Task: estimate the r2SCAN+rVV10 result for the etch step (*O)2SiF2 + SF4(g) → (*O)SiF3 + *OSF3 (SF4 breaking the Si-O back bond; once the site has reacted with 1 HF) on OH-terminated amorphous SiO<sub>2</sub> (4.1 OH nm⁻²) (at the Si that starts bonded to F at 1.57, F at 1.58, O at 1.59 and O at 1.61 Å, whose 1.61 Å bond breaks, 1.45 nm² cell) (remark: one patch of a glass that a learned potential made; one site of one small amorphous model; the surface is metastable, as it has a lower form).
Answer: ZPE correction to E<sub>a</sub> (adsorbed state → TS) 0.01 eV, zero-point energy correction to the TS energy with respect to the isolated reactants 0.02 eV, ΔZPE for reactant adsorption 0.01 eV and zero-point energy correction to the reaction energy relative to the separated reactants 0.01 eV

Task: estimate the binary-encounter-Bethe (BEB) theory on Hartree-Fock orbitals with an ωB97M-V threshold result for gaseous MgCpPh (name: (cyclopentadienyl)(phenyl)magnesium) (remark: this method missed its lab check).
Answer: peak electron-impact TICS 26.2 Å²

Q: What does PBEsol on rescaled r2SCAN geometries give for a freestanding 1.13-nm-thick (10-11)-oriented thin film of hexagonal tantalum disilicide in P6<sub>2</sub>22 (29 atomic layers, both faces Si-terminated and cut 0.67 Å above the next Si layer, 300 K, current along [11-2-3]) (remark: not checked against measurements)?
A: The ballistic conductance per unit width is 4.03 G₀/nm, the area-specific ballistic conductance G<sub>bal</sub>/A is 0.278 ×10¹⁵ S/m², the conductance per unit cross section relative to bulk in the ballistic limit is 0.729 and the CRTA conductivity divided by the bulk value at identical τ is 0.331.

Q: What does r2SCAN+rVV10 give for the reaction In-O + H2S → In-SH + H-O of one molecule with one In-O bond in In<sub>2</sub>O<sub>3</sub> in the amorphous state (at one 2.1 Å bond picked as typical, with the attacked In bonded to 5 O, and the leaving O to 4 In at angles of 99°, 106° and 126° to the bond) (remark: a learned potential made the glass)?
A: The calculated zone-center band gap of the bare supercell before adding the molecule is 1.03 eV, the calculated zone-centre energy gap of the cell before the neighbouring molecule reacts is 1.04 eV, the calculated electronic gap of the cell at k = 0 in the transition state (TS) is 1.04 eV and the calculated Γ-point electronic gap of the cell in the reaction's final state is 1.11 eV.

Q: What does rev-vdW-DF2 give for inward diffusion of F at the stepped Rh(211) surface (the most weakly bound atom of an adsorbed layer of 5.6 F atoms/nm² (4 per cell), with the others left on the surface, from its most stable site up to 2.15 Å deep to that 2.15 to 4.3 Å deep) (remark: not checked against measurements; metastable, as a structure with a displaced host atom lies lower; the saddle leads to a state with a displaced host atom; not the effective barrier, as the route passes a lower minimum that would trap the atom)?
A: The E<sub>TS</sub> − E<sub>IS</sub> without zero-point energy is 0.67 eV.

Task: estimate the HSE06 on r2SCAN geometries result for an O atom (bonded to 1 In and 2 Ga; 2.86 Å from the defect) at an O vacancy (charge 0; the missing O was bonded to 4 Ga; nearest metals Ga at 1.5 Å, Ga at 2.0 Å, Ga at 2.3 Å, Ga at 2.4 Å and Ga at 3.3 Å) in non-crystalline In-Ga oxide of metal composition In:Ga = 1:5 (remark: such values missed their lab check; a learned potential made the glass).
Answer: ¹⁷O quadrupolar coupling constant C_Q 6.35 MHz

Task: estimate the RPBE on r2SCAN geometries result for the recoil ejection of O from the surface of TiN(100) after 5.6 per nm² N-to-2 O replacements on the bare surface (kick along the outward normal to the O atom, which has 4 O-Ti bonds to the surface and lies 2.09 Å below the highest atom, 0.71 nm² cell at 0 K) (remark: not checked against measurements).
Answer: neutral O removal energy at frozen geometry 7.97 eV

Task: estimate the r2SCAN result for a Ga atom (bonded to 4 O; 2.42 Å from the defect) at interstitial H (charge +1; as a hydroxyl; nearest metals Ga at 2.4 Å, Ga at 2.4 Å, Ga at 3.0 Å, Ga at 3.1 Å and In at 3.4 Å) in non-crystalline In-Ga oxide of metal composition In:Ga = 1:2 (remark: not checked against measurements; a learned potential made the glass; without the cell's charged background, about 0.2 eV higher per unit of positive charge; with the core hole its sign may differ).
Answer: Ga 1s binding energy shift in the initial-state approximation, relative to the Ga mean in the pristine film 0.53 eV and ΔE<sub>B</sub>(Ga 1s, initial state) with respect to the same site in the defect-free cell 0.73 eV

Task: estimate the r2SCAN molecular dynamics result for the recoil ejection of GaF from the surface of rearranged amorphous InGaZnO<sub>4</sub> with OH, then modified by adding 0.9 HF per nm² (kick along the outward normal to the group GaF as a whole, which has 4 Ga-O bonds to the surface and whose Ga lies 1.70 Å below the highest atom, 1.16 nm² cell at 0 K) (remark: not checked against measurements; a learned potential made the glass; the threshold for a recoil of one of its atoms alone could be quite different).
Answer: recoil threshold E<sub>th</sub>, Ga removed as GaFO(OH) 13.6 eV

Q: What does HSE06 give for V_O + N near the interface of a-HfO<sub>2</sub> on a-InGa<sub>3</sub>Zn<sub>2</sub>O<sub>8</sub> (0.7 Å into the amorphous InGa3Zn2O8 from interface 1) (remark: one site in one model; shallow levels aren't counted; includes a wider rearrangement of the stack; a more oxidized form may be more stable)?
A: The stable defect charge at E<sub>F</sub> − E<sub>V</sub> = 0, with E<sub>V</sub> that of a-InGa<sub>3</sub>Zn<sub>2</sub>O<sub>8</sub> is 5 e.

Q: What does HSE06 ΔSCF on r2SCAN+rVV10 geometries give for an O atom (in C2H5O; bonded to C, and to 2 Y of the surface) of reacted EtOH (split into C2H5O (on Y) and H (on O)) on bare bixbyite Y2O3(111) (coverage 0.52 per nm²) (remark: its lab check passed, but had no case like this; other products may be lower)?
A: The O 1s binding energy (referenced to the vacuum level of the adsorbate-free surface, calibrated to one measured line) is 535.41 eV and the O 1s binding energy shift relative to the substrate peak is 1.66 eV.

Q: What does HSE06 give for the Hf–vacancy complex (Hf<sub>Ga</sub>–V<sub>Ga</sub>) in beta-gallia (charge -1, spin 1/2, on the Ga site with 4 O at a mean 1.84 Å and the Ga site with 4 O at a mean 1.84 Å, about Cs symmetry, nucleus: O with 2 Ga at 1.98 to 1.99 Å, with the most spin) (remark: this charge is never the stable one)?
A: The ¹⁷O HFC principal value A<sub>ii</sub> (lowest in magnitude) is 88.2 MHz, the principal component of A(¹⁷O) with the second-largest magnitude is 90.8 MHz, the ¹⁷O HFC principal value A<sub>ii</sub> (greatest in magnitude) is -316 MHz and the core contribution to the ¹⁷O Fermi contact term is 116 MHz.

Task: estimate the HSE06 on r2SCAN+rVV10 geometries result for Ce-doped antipolar orthorhombic Pbca HfO<sub>2</sub> with 6.25% of the cation sites occupied by Ce (clamped to the polar phase's (001) plane at +3% biaxial strain, in its own lowest orientation, one quasi-random Hf30Ce2O64 cell) (remark: not checked against measurements).
Answer: offset of the highest occupied level from that of the polar Pca2_1 film, aligned at the anions -0.05 eV and CBM position referenced to the CBM of the polar Pca21 film, using anion alignment 0.08 eV

Task: estimate the B3LYP-D4/C-PCM with no outer waters result for aqueous [Ru(C6H4O2)3]³⁻ (octahedral, doublet, ligand bound by 6 phenolic O; ligand, in any protonation state: catecholate).
Answer: maximum harmonic vibrational wavenumber 3184 1/cm

Task: estimate the PBEsol on rescaled r2SCAN geometries result for migration of the P interstitial in orthorhombic molybdenum mononitride in Pnma (at rest P takes a site of N and pushes that atom out) (remark: not checked against measurements; the small cell strains the interstitial, raising its energy; the small cell strains the saddle, raising its energy; a lower path may have been missed; reaching this path from the most stable site may cost more).
Answer: classical energy barrier to three-dimensional migration (no ZPE) 4.25 eV and E<sub>m</sub> for 3D diffusion (incl. r2SCAN ZPE) 4.23 eV

Q: What does PBEsol on r2SCAN geometries give for an extra Pd atom in amorphous HfO2 (charge +1, Fermi level at mid-gap, mean over cells' lowest sites) (remark: not checked against measurements; a learned potential made the glass; the glass settled further in some cells; this method may prefer other sites)?
A: The solution energy referenced to bulk Pd is 1.98 eV and the solution energy relative to a free Pd atom is -2.46 eV.

Q: What does DD-PBE0 on r2SCAN geometries give for an W atom dissolved interstitially in amorphous Ta<sub>3</sub>N<sub>5</sub> (Fermi level at mid-gap) (remark: not checked against measurements; a learned potential made the glass)?
A: The preferred charge state is 6 e.

Task: estimate the r2SCAN+rVV10 result for atomic N on NH<sub>2</sub>/NH-covered β-Si<sub>3</sub>N<sub>4</sub>(10-10) (4.5 and 4.5 per square nanometre, respectively) (coverage 0.76 per nm²) (remark: not checked against measurements; at best metastable, as a reacted form is lower in r2SCAN+rVV10; a bond of the surface opens).
Answer: adsorption energy (negative if bound) -1.51 eV and adsorption energy relative to ½ N<sub>2</sub> 3.28 eV

Task: estimate the RPBE on rescaled r2SCAN geometries result for a free-standing 0.2 nm thick (11-20) film of Cu2Al3 in P-3m1 (1 atomic layer, 300 K, current along [1-100]) (remark: not checked against measurements).
Answer: ballistic conductance per unit width 2.54 G₀/nm, area-specific ballistic conductance G<sub>bal</sub>/A 0.941 ×10¹⁵ S/m², conductance per unit cross section relative to bulk in the ballistic limit 1.52 and CRTA conductivity divided by the bulk value at identical τ 1.15

Task: estimate the PBEsol result for the band of the S-H stretch of weakly hydrogen-bonded SH2 bonded to Zn (the lower in wavenumber of 2 such; one mode per cell) at the reacting site before the step S-H* + HfCl4 → S-HfCl3* + HCl on ZB ZnS(110) at a coverage of 1 H<sub>2</sub>S per top-layer Zn (2/3 as H<sub>2</sub>S*, 1/3 as SH* + H*) (1.2 nm² cell) (remark: not checked against measurements; rough, from few k-points).
Answer: in-plane IR intensity per cell (x + y) 2300 km/mol

Task: estimate the r2SCAN+rVV10 result for tetragonal (P42/nmc) ZrO<sub>2</sub> co-doped with 6.25 at.% Zn and 6.25 at.% Mo (cation basis) (stress-free, one quasi-random Zr28Zn2Mo2O64 cell) (remark: the tetragonal cell is distorted, and is tetragonal only on average; the cell is held, and may deform if free).
Answer: effective frequency of the polar phonons 236 1/cm

Task: estimate the LAK on r2SCAN geometries result for an In atom (bonded to 5 O; 3.48 Å from the defect) at an O vacancy holding one H (charge +1; as H on metal; the missing O was bonded to 1 In and 2 Ga; nearest metals Ga at 1.9 Å, Ga at 2.2 Å, In at 2.8 Å, In at 3.4 Å and In at 3.5 Å) in amorphous indium gallium zinc oxide with an atomic ratio of In:Ga:Zn = 3:1:1 (remark: such values missed their lab check, which had only other elements; a learned potential made the glass).
Answer: QCC C_Q for In-115 166 MHz

Task: estimate the r2SCAN result for a F-on-O substitution (F<sub>O</sub>) in α-aluminium oxide in R-3c (net spin 1 μB at charge 0 and 0 μB at charge -1) (remark: one charge is never the lowest (negative U); it has rearranged away from the named sites; this method missed its lab check).
Answer: transition level ε(-1/0) measured from the VBM 6.29 eV and transition level ε(-1/0) measured down from the CBM 0.86 eV

Q: What does rev-vdW-DF2 give for an ordered monolayer of the carboxylic acid C13H23F3O2 (R-COOH → RCOO* + ½ H2, R = 12,12,12-trifluorododecyl) on bare (110) surface of NiAl (3.46 molecules per nm², 2 per cell)?
A: The no. of gauche bonds in tails is 0 per cell, the average number of bonds formed with the substrate is 2 per molecule and the mean d(O_mol–Al_surf) is 1.90 Å.

Task: estimate the r2SCAN+rVV10 result for polar orthorhombic (Pca21) ZrO2 with La on 12.5% of the cation sites and compensating vacancies on 3.12% of the O sites (clamped to the polar phase's (001) plane at 0% biaxial strain, in its own lowest orientation, one quasi-random Zr28La4O62 cell) (remark: not checked against measurements; the polar phase is strongly distorted; the best-oriented polar phase is strongly distorted).
Answer: energy relative to the polar orthorhombic Pca2_1 film 0.0 meV per formula unit

Q: What does PBE0-D3(BJ)//ωB97X-D3(BJ) give for the gas-phase dissociative electron attachment e⁻ + Cr(CO)4(SMe2) → Cr(CO)4⁻ + Me2S (remark: not checked against measurements)?
A: The thermochemical onset at 0 K is -0.24 eV.

Task: estimate the harmonic transition-state theory on optB88-vdW//rev-vdW-DF2 result for the elementary step Ir(acac)(CO)<sub>2</sub>* → Ir(CH<sub>3</sub>C(O)CC(CH<sub>3</sub>)O)(CO)<sub>2</sub>* + H* on NH-precovered Ir(111) (5.6 NH/nm²) (1.61 nm² cell, acac: acetylacetonate) (remark: the same calculation in rev-vdW-DF2 missed its lab check on clean surfaces' barriers; the layer has a lower arrangement that the search missed; the barrier may be far too high, as the path may not begin at the reactant's lowest pose; the layer rearranges into a higher form than its reference, and a lower one may exist; the search may have missed a lower arrangement of the layer; may be too fast, as any rise to the separated fragments isn't counted).
Answer: log10 of the forward rate coefficient in s⁻¹ at 200 °C -1.7, log10 of the forward rate coefficient in s⁻¹ at 300 °C 0.8, log10 of the forward rate coefficient in s⁻¹ at 400 °C 2.6 and log10 γ (reaction probability per gas-phase collision with the surface, no blocking by the layer, 300 °C) 0.0

Q: What does r2SCAN-D4//ωB97X-D3(BJ) give for the gas-phase ligand exchange WH2Cp2 + Al(N(CH3)2)3 → WH(N(CH3)2)Cp2 + AlH(N(CH3)2)2 (remark: not checked against measurements)?
A: The ΔH<sub>rxn</sub> at 298 K is 103.4 kJ mol⁻¹.

Task: estimate the CCSD(T)//ωB97X-D3(BJ) result for the gas-phase DEA pathway from Nb(SH)<sub>5</sub> to the fragment anion SH⁻ and its neutral counterpart Nb(SH)<sub>4</sub> (remark: not checked against measurements).
Answer: thermochemical onset at 0 K -0.17 eV

Task: estimate the HSE06 result for a Ge vacancy near the SiO<sub>2</sub>/strained Si<sub>0.5</sub>Ge<sub>0.5</sub>(001) interface (in-plane lattice parameter of Si) (4.9 Å into the Si0.5Ge0.5 from interface 1, at a site bonded to 2 Ge + 2 Si, Fermi level at the VBM of Si0.5Ge0.5, against Ge) (remark: one site in one model; not checked against measurements).
Answer: formation energy for a defect charge of +1 3.87 eV, formation energy for a defect charge of 0 3.49 eV and formation energy for a defect charge of -1 3.55 eV

Task: estimate the r2SCAN-D4/SMD//B3LYP-D4 result for aqueous Si-O scission with HF as the etching species (Si(OH)<sub>2</sub>F-OSi(OH)<sub>3</sub> cluster for SiO<sub>2</sub>) (1 further explicit water, etchant at 1 mol/L, associative path) (remark: this method missed its lab check).
Answer: relative Gibbs energy of TS4 (Si-O bond breaking, 25 °C, separated reactants set to zero) 31.2 kJ mol⁻¹ and free energy of the product complex with respect to the isolated reactants at 25 °C 5.4 kJ mol⁻¹

Task: estimate the HSE06-D3(BJ) on r2SCAN+rVV10 geometries result for a single C atom on a freestanding h-BN monolayer with one B vacancy (remark: barely checked against measurements).
Answer: energy of the most stable site referenced to the pristine-sheet adatom -12.79 eV